Computed values

With DFT (r2SCAN), we obtain for NpBa2Cs3O6 in C2/m a saturation magnetisation μ_0M_s of 0.089 T.